Simulation summary

Formula	Space group	Functional	Mean atomic volume [Å^3/atom]
AlAsS	#198	r²SCAN+rVV10	18.1
Hf3B3N	#166	r²SCAN	11.3